Simulation summary

Task: estimate the PBEsol result for Mn4CuAl5(1 1 0) surface [P4/mmm, tetragonal] (d_slab = 3.9 Å).
Answer: surface energy 1.99 J/m2

Q: What does MS0 give for Co2AgAl4(11-20) surface [R-3m, rhombohedral] (d_slab = 4.2 Å)?
A: The net moment is 0.42 μB/atom.